Simulation summary

TiTaNb₂ in Fm-3m, cubic (constrained to the TiTaMo₂ lattice) was studied in PET-OMAD-S (machine-learned potential) (remark: without LO-TO splitting), where its maximum zone-center phonon frequency (no LO-TO splitting) equals 247 cm-1.
GaAl₃P₂Bi₂ in R3m, rhombohedral (+1.5% biaxial strain parallel to (0001)) was studied in PBEsol, where its V/N equals 26.3 Å3/atom.
Within AK13, Mg₂Sn₄Te₂SSe₃ in Cm, monoclinic is found to have a calculated band gap of 0.32 eV.
Measurements on unstrained Ca2SiO4 (β (larnite), P21/c) find a refractive index of 1.715 (at 589 nm). K2NiF4-type Ca₂SiO₄ (-1% biaxial strain parallel to (100)) was studied in PBEsol, where its frequency of the lowest Γ-point optical mode (negative values denote imaginary frequencies) equals 197.1 cm-1, its one-third of the trace of the high-frequency dielectric tensor equals 3.798 and its isotropically averaged refractive index n(λ → ∞) equals 1.949.